According to HSE06, the Se–vacancy pair (Se_Si–Va_Si) in Si (charge -1, spin 1/2, about Cs symmetry, nucleus: Si with 4 Si at 2.37 to 2.43 Å, 2.43 Å from the atom with the most spin, mean of 2 alike) (remark: sensitive to the k-mesh; rough, as it's sensitive to the k-mesh; the isotropic part lacks core polarization) has a ²⁹Si principal hyperfine coupling constant (smallest in magnitude) of -51.2 MHz, a ²⁹Si hyperfine parameter A2 (principal values ordered by magnitude) of -53.7 MHz and a largest-magnitude principal value of the ²⁹Si hyperfine tensor of -70.4 MHz.